hydroxylated rutile SnO2(110), with 4.7 terminal OH and 4.7 bridging OH per nm², ordered monolayer of the silanetriol C8H20O3Si (O-H* + R-Si(OH)3 → O-Si(OH)2R* + H2O, R = octyl), 4.66 molecules per nm², 2 per cell / rev-vdW-DF2 (remark: this kind of calculation missed its lab check; sensitive to the slab's thickness; such tilts were far too large; the silanes aren't cross-linked) / average tilt of the tails away from the perpendicular to the surface 15.5 °
bare β-Mo$_2$N(001), ordered monolayer of the thiol C12H26S (R-SH → RS* + ½ H2, R = dodecyl), areal density 3.69 nm⁻², 2-molecule supercell / rev-vdW-DF2 (remark: this kind of calculation missed its lab check; r2SCAN+rVV10's magnetism here may be an artefact; such tilts were far too large) / average tilt of the tails away from the perpendicular to the surface 48.5 °
β-Si$_3$N$_4$(0001) with OH at 6.0 × 10¹⁴ cm⁻² and NH at 6.0 × 10¹⁴ cm⁻², ordered monolayer of the silanetriol C11H24O3Si (O-H* + R-Si(OH)3 → O-Si(OH)2R* + H2O, R = undec-10-enyl), areal density 4 nm⁻², 2-molecule supercell / rev-vdW-DF2 (remark: this kind of calculation missed its lab check; such tilts were far too large; the silanes aren't cross-linked) / average tilt of the tails away from the perpendicular to the surface 22.5 °
clean rutile TiO$_2$(110), ordered monolayer of the phosphonic acid C12H24F3O3P (R-PO(OH)2 → RPO3H* + H*, R = 12,12,12-trifluorododecyl, H* on a surface anion), areal density 3.49 nm⁻², 2-molecule supercell / rev-vdW-DF2 (remark: this kind of calculation missed its lab check; sensitive to the slab's thickness; such tilts were far too large; protons moved, so the layer isn't quite the equation's product) / average tilt of the tails away from the perpendicular to the surface 50.5 °
bare WC(0001), ending in W, ordered monolayer of the phosphonic acid C4H11O3P (R-PO(OH)2 → RPO3H* + ½ H2, R = butyl), areal density 3.9 nm⁻², 2-molecule supercell / rev-vdW-DF2 (remark: this kind of calculation missed its lab check; such tilts were far too large) / average tilt of the tails away from the perpendicular to the surface 46 °
diamond(111) with complete H termination of the top C atoms, one H each, ordered monolayer of the alkene C14H28 (C-H* + R-CH=CH2 → C-CH2CH2R*, R = dodecyl), areal density 5.21 nm⁻², 2-molecule supercell / rev-vdW-DF2 (remark: this kind of calculation missed its lab check; such tilts were far too large) / average tilt of the tails away from the perpendicular to the surface 23.5 °
pristine (100) face of MgO, ordered monolayer of the carboxylic acid C5H10O2 (R-COOH → RCOO* + H*, R = butyl, H* on a surface anion), areal density 4.55 nm⁻², 2-molecule supercell / rev-vdW-DF2 (remark: this kind of calculation missed its lab check; such tilts were far too large) / average tilt of the tails away from the perpendicular to the surface 44.5 °
clean Pd(111) single-crystal surface, ordered monolayer of the amine C6H7N (R-NH2 → RNH2*, R = phenyl), areal density 4.36 nm⁻², 2-molecule supercell / rev-vdW-DF2 (remark: this kind of calculation missed its lab check; r2SCAN+rVV10's magnetism here may be an artefact; such tilts were far too large; not every molecule is bonded to the surface) / average tilt of the tails away from the perpendicular to the surface 43.5 °